DFT results

When tetrakis(dimethylamido)molybdenum adsorbed on a full inhibitor layer of bis(dimethylamino)dimethylsilane (bound by SiMe2(NMe2)2 + H* → SiC4H12N* + C2H7N; 2.1 per nm²) on amorphous SiO2 with 4.1 OH per nm² (1.45 nm² cell, gas at 10 Pa) is calculated with transition-state theory on r2SCAN+rVV10 (remark: not checked against measurements; one patch of a glass that a learned potential made; the slab has a lower form; with estimated vibrations), the log10 of the equilibrium fractional coverage by the intact molecule at 250 °C, ignoring reactions is -9.3.
We ran rev-vdW-DF2//r2SCAN+rVV10 on bis(ethylcyclopentadienyl)ruthenium adsorbed on a full inhibitor layer of p-toluidine (bound by toluidine → C7H8N* + ½ H2; 4.0 per nm²), less one molecule per cell, on bare Cu(111) slab (surface cell area 1.48 nm²) (remark: not checked against measurements) and found that its E_ads of the molecule (negative = bound) is -0.72 eV.
When the reaction Hf(NMe2)4 → HfC8H24N4(H)* (in which the surface's O-H bond parts, with what it took from the surface in brackets; Hf(NMe2)4 = tetrakis(dimethylamido)hafnium) at a full inhibitor layer of butyl(dimethylamino)dimethylsilane (bound by SiMe2(nBu)(NMe2) + H* → SiC6H15* + C2H7N; 2.5 per nm²) on OH-terminated amorphous HfO2 (6.7 OH nm⁻²) (surface cell area 1.19 nm²) is calculated with HSE06-D3(BJ)//r2SCAN+rVV10 (remark: not checked against measurements; a product has no bond to the surface, and might desorb; one patch of a glass that a learned potential made), the energy change of reaction from isolated reactants to adsorbed products is -0.04 eV.
We ran r2SCAN+rVV10 on MoOF4 adsorbed on a full inhibitor layer of bis(dimethylamino)dimethylsilane (bound by SiMe2(NMe2)2 + H* → SiC4H12N* + C2H7N; 1.8 per nm²), less one molecule per cell, on OH-terminated amorphous Al2O3 (7.2 OH nm⁻²) (surface cell area 1.11 nm²) (remark: not checked against measurements; includes a rearrangement of the surface; one patch of a glass that a learned potential made; the slab has a lower form) and found that its E_ads of the molecule (negative = bound) is -1.57 eV.
We ran HSE06-D3(BJ)//r2SCAN+rVV10 on the reaction Mo(PhEt)2 → Mo(PhEt)* + PhEt (Mo(PhEt)2 = bis(ethylbenzene)molybdenum) on OH-functionalized 4H-SiC(0001) with one group on each top-layer Si atom (surface cell area 0.98 nm²) (remark: not checked against measurements; its electronic state is in doubt; on the hexagonally stacked one of this polytype's two terraces; the path was followed in a higher electronic state) and found that its energy change of reaction from isolated reactants to adsorbed products is 0.29 eV and its E_des of the gaseous product is 0.74 eV.
We ran r2SCAN+rVV10 on bis(N,N'-diisopropylacetamidinato)manganese adsorbed on a full inhibitor layer of aniline (bound by aniline → C6H6N* + ½ H2; 4.5 per nm²), less one molecule per cell, on bare (100) face of TiN (surface cell area 1.78 nm²) (remark: not checked against measurements) and found that its E_ads of the molecule (negative = bound) is -0.92 eV.
We ran transition-state theory on optB88-vdW//r2SCAN+rVV10 on the reaction Ru(acac)2(CO)* + H2 → RuH(acac)(CO)* + Hacac on amorphous TiO2 with 4.1 OH per nm², carrying the product of Ru(acac)2(CO)2 → Ru(acac)2(CO)* + CO (1.46 nm² periodic slab, gas held at 10 Pa) (remark: not checked against measurements; one patch of a glass that a learned potential made) and found that its log10 of the net rate per site in s⁻¹ at 150 °C, ignoring competing reactions is -10.4, its log10 of the net rate per site in s⁻¹ at 250 °C, ignoring competing reactions is -8.1, its log10 of the net rate per site in s⁻¹ at 350 °C, ignoring competing reactions is -6.5 and its log10 of the net rate per site in s⁻¹ at 450 °C, ignoring competing reactions is -5.3.
When the reaction Ru(dmbd)(CO)3 → Ru(dmbd)(CO)2* + CO (Ru(dmbd)(CO)3 = tricarbonyl(2,3-dimethylbutadiene)ruthenium) on hydroxylated rutile SnO2(110), with 4.7 terminal OH and 4.7 bridging OH per nm² (1.29 nm² cell, gas at 10 Pa) is calculated with transition-state theory on optB88-vdW//r2SCAN+rVV10 (remark: r2SCAN+rVV10 missed its lab check on sticking probabilities; sensitive to the slab's thickness), the activation energy of the reaction from the adsorbed state, from the local Arrhenius slope at 250 °C is 1.20 eV, the common logarithm of the forward reaction rate coefficient (per second, from the adsorbed state) at 250 °C is 1.5, the log10 of the rate constant of the reverse reaction in s⁻¹ at 250 °C is 12.9 and the log10 of the reaction probability at 250 °C is -9.6.
When the reaction C2H5S* → C2H5* + S* at a full inhibitor layer of diethyl disulfide (bound by Et2S2 → 2 C2H5S*; 2.7 per nm²) on bare W(110) slab (surface cell area 1.48 nm²) is calculated with transition-state theory on optB88-vdW//r2SCAN+rVV10 (remark: r2SCAN+rVV10 missed its lab check on layers' densities and losses; with estimated vibrations), the Arrhenius Ea of the forward reaction at 250 °C is 0.26 eV, the log10 of the forward reaction rate constant in s⁻¹, T = 250 °C is 10.6 and the log₁₀ of the forward reaction rate per surface site (s⁻¹) at 250 °C, back reaction ignored is 10.6.
When the reaction HfCl4 → HfCl4* (between the inhibitors) at a full inhibitor layer of (dimethylamino)dimethyl(octyl)silane (bound by SiMe2(nOct)(NMe2) → SiC12H28N* + ½ H2; 1.9 per nm²), less one molecule per cell, on bare Ru(0001) (1.57 nm² cell) is calculated with rev-vdW-DF2//r2SCAN+rVV10 (remark: not checked against measurements; the inhibitors move aside, over an unknown barrier; the reference layer relaxed to a lower form; the top may be a constrained point on the way into the layer), the ETS relative to the separated reactants is -0.57 eV.
When the reaction HfCl4 → HfCl3* + Cl* at a full inhibitor layer of butanethiol (bound by BuSH → C4H9S* + ½ H2; 7.0 per nm²), less one molecule per cell, on bare Rh(111) slab (surface cell area 0.99 nm²) is calculated with rev-vdW-DF2//r2SCAN+rVV10 (remark: not checked against measurements; its electronic state is in doubt; r2SCAN+rVV10's magnetism here may be an artefact; the inhibitors move aside, over an unknown barrier; the reference layer relaxed to a lower form; the top may be a constrained point on the way into the layer), the ETS relative to the separated reactants is 2.99 eV and the ΔE‡ shift of the TS level by the inhibitor (inhibited − uninhibited, best site on each) is 4.92 eV.
We ran transition-state theory on ωB97M-V//r2SCAN+rVV10 on H2 adsorbed on amorphous Si3N4 with 4.3 NH2 and 4.3 NH per nm², carrying the product of N-H* + Ru(EtCp)(NC4H4) → N-Ru(EtCp)* + pyrrole (1.16 nm² periodic slab, gas held at 10 Pa) (remark: not checked against measurements; one patch of a glass that a learned potential made; the precursor's own reaction is doubtful; the slab has a lower form) and found that its log10 of the equilibrium fractional coverage by the intact molecule at 250 °C, ignoring reactions is -7.5.
We ran transition-state theory on r2SCAN+rVV10 on the reaction O-[C5H5N]* + MoO2Cl2 → O-MoOCl2(O[C5H5N])* at a full inhibitor layer of pyridine (bound by pyridine → C5H4N* + H*; 2.0 per nm²), less one molecule per cell, on native oxide of molybdenum, modeled as amorphous MoO3 with 4.1 OH per nm² (1.46 nm² periodic slab, gas held at 10 Pa) (remark: not checked against measurements; a lower path may exist; a structure isn't fully relaxed; from a constrained structure, not a true saddle; its electronic state is in doubt; one patch of a glass that a learned potential made; with estimated vibrations) and found that its log10 of the frequency factor for reaction of the adsorbed molecule in s⁻¹ at 400 °C is 12.7 and its common logarithm of the forward reaction rate coefficient (per second, from the adsorbed state) at 400 °C is -4.2.